{"formula": "Pd₈Si₂S", "sg": "P1̄", "case": "neutral point defect Pd_Si, 33-atom cell, from the pure elements", "xc": "BLYP", "remark": "doubtful: it includes the strain energy of another functional's geometry", "ΔE_f [eV]": 2.61}
{"formula": "phi-AgIn₂", "sg": "I4/mcm", "case": "point defect Co_In, 1 in 16", "xc": "MACE-MPA-0 (machine-learned potential)", "substitutional energy [eV]": 1.14}
{"formula": "Mg8Ga", "sg": "I4/mmm", "case": "Sn substituting for Ga, 1 in 8", "xc": "DFT-PBEsol", "substitutional energy [eV]": -0.33}
{"formula": "Sr₂CuSO₂", "sg": "Immm", "xc": "vdW-DF-C09", "remark": "doubtful: the cell and its end members may not have kept one structure", "mixing energy relative to Sr₂CuO₃ and Sr₂CuS₃ in the Immm structure [meV atom⁻¹]": 247.9}